DFT results

A (100)-oriented surface of tetragonal Ga2Al3PAs4 (I-4m2, tetragonal) (t_film = 4.0 Å) was studied in PBEsol, where its mean NN distance equals 2.372 angstrom, its separation of the film's two opposite outermost atomic planes equals 2.737 angstrom and its closest atom–atom distance equals 2.288 angstrom.

Within PBEsol, the (001) surface of Pd (Fm-3m) (15.5 Å film) is found to have a mean NN distance of 2.728 angstrom, a separation of the film's two opposite outermost atomic planes of 13.49 angstrom and a closest atom–atom distance of 2.718 angstrom.

Within r2SCAN, the (010) surface of HfO2 (Pca21) (15.0 Å film) is found to have a mean NN distance of 2.051 angstrom, a separation of the film's two opposite outermost atomic planes of 14.21 angstrom and a closest atom–atom distance of 1.957 angstrom.

Within PBE, a (001)-oriented surface of orthorhombic Fe2Ni3 intermetallic (Immm, orthorhombic) (t_film = 12.7 Å) is found to have a mean NN distance of 2.468 angstrom, a separation of the film's two opposite outermost atomic planes of 11.27 angstrom and a closest atom–atom distance of 2.454 angstrom.

A (010)-oriented surface of monoclinic BiSbSeTe2 (Cm, monoclinic) (t_film = 4.2 Å) was studied in PBEsol, where its mean NN distance equals 2.712 angstrom, its separation of the film's two opposite outermost atomic planes equals 4.191 angstrom and its closest atom–atom distance equals 2.609 angstrom.

A (100)-oriented surface of monoclinic W2Mo intermetallic (C2/m, monoclinic) (t_film = 19.1 Å) was studied in PBE, where its mean NN distance equals 2.709 angstrom, its separation of the film's two opposite outermost atomic planes equals 17.18 angstrom and its closest atom–atom distance equals 2.646 angstrom.

Within PBE+D3(BJ), a 2D form of rhombohedral WSeTe (R3m, rhombohedral) (2-layer) is found to have a mean NN distance of 2.605 angstrom, a geometric thickness (center to center of the outermost atoms) of 10.20 angstrom and a mean spacing of neighbouring layers of 6.684 angstrom.

Within rev-vdW-DF2, a 2D form of orthorhombic CrSBr (Pmmn, orthorhombic) (2-layer) is found to have a mean NN distance of 2.422 angstrom, a geometric thickness (center to center of the outermost atoms) of 13.68 angstrom and a mean spacing of neighbouring layers of 8.055 angstrom.